First-principles data

crystal & space group & method & length of lattice vector a [Å] & c lattice constant [Å] & ρ$_{calc}$ [g/cm3] & average nearest-neighbor distance ⟨d$_{NN}$⟩ [Å] \\
\hline
ordered SrGa$_{1.5}$Al$_{2.5}$ & P$\bar{4}$m2, tetragonal & r²SCAN & 4.416 & 11.02 & 4.013 & 2.760 \\